Simulation summary

compound & symmetry & case & theory & result \\
\hline
nickel silicide NiSi$_2$ & Fm$\bar{3}$m, No. 225 & vacancy-mediated migration of Sc, starting from Sc_Ni + V_Ni, lowest-energy pair with Sc moved to the Si site & r2SCAN & magnetic moment of Sc at the transition state 0 μ_B; saddle-point relaxation volume 16.5 Å^3; shortest Sc–Si separation in the transition-state geometry 2.46 Å; shortest Sc–Ni separation in the transition-state geometry 2.70 Å \\
NbAl$_3$ intermetallic & I4/mmm, No. 139 & vacancy-mediated migration of Sc, substitutional on the Al site, paired with V_Al & r2SCAN & magnetic moment of Sc at the transition state 0 μ_B; saddle-point relaxation volume 7.8 Å^3; shortest Sc–Al separation in the transition-state geometry 2.75 Å; shortest Sc–Nb separation in the transition-state geometry 2.86 Å \\
Ta2C & P-3m1 & Sc migration by the vacancy mechanism, on Ta's site, paired with a vacancy of Ta & r2SCAN & magnetic moment of Sc at the transition state 0 μ_B; saddle-point relaxation volume -0.6 Å^3; shortest Sc–C separation in the transition-state geometry 2.22 Å; shortest Sc–Ta separation in the transition-state geometry 2.79 Å \\
vanadium aluminum carbide V$_2$AlC & P6$_3$/mmc, No. 194 & vacancy-mediated migration of Sc, substitutional on the Al site, paired with V_Al & r2SCAN & magnetic moment of Sc at the transition state 0 μ_B; saddle-point relaxation volume 7.6 Å^3; shortest Sc–V separation in the transition-state geometry 2.72 Å; shortest Sc–Al separation in the transition-state geometry 2.85 Å \\